First-principles data

formula & space group & system & functional & a-axis lattice thermal conductivity of a single 100 nm grain [W/m-K] & b-axis κ$_{ph}$ within one 100 nm crystallite [W/m-K] & κ$_L$ ∥ c (within one 100 nm grain) [W/m-K] \\
\hline
Sr$_3$ZnPdO$_6$ & No. 167 & at 300 kelvin & r2SCAN & 1.8 & 1.8 & 2.9 \\
Ba$_2$HBr$_2$F & No. 115 & at 600 kelvin & r2SCAN+rVV10 & 1.5 & 1.5 & 1.0 \\
Ca$_4$GeSi & No. 166 & at 300 kelvin & r2SCAN & 3.7 & 3.7 & 3.8 \\
FrZnI$_3$ & No. 36 & at 300 kelvin & r2SCAN+rVV10 & 0.26 & 0.13 & 0.26 \\
CaP & No. 189 & at 300 kelvin & r2SCAN & 5.7 & 5.7 & 6.4 \\
Na$_2$Ho$_2$B$_2$TeO$_{10}$ & No. 14 & at 600 kelvin & r2SCAN & 1.3 & 1.6 & 2.0 \\
AuPO$_4$ & No. 15 & at 300 kelvin & r2SCAN & 9.2 & 3.2 & 7.9 \\
LaYTe3 & Cmcm & at 300 K & r2SCAN+rVV10 & 1.5 & 0.71 & 1.1 \\